Simulation summary

Formula, Case, Theory, Zero-point correction to the reaction energy (from the separated reactants to the separated products) [eV]
monoclinic HfO2(-111) ALD starting surface with 2.3 terminal hydroxyls and 2.3 bridging hydroxyls (OH) per nm², "reaction O-HfCl3* + OH → O-HfCl2(OH)* + Cl (ligand's substitution by a radical; following O-H* + HfCl4 → O-HfCl3* + HCl; the grafted Hf is bonded to two O and one OH of the surface), 1.31 nm² cell", r2SCAN+rVV10, 0.13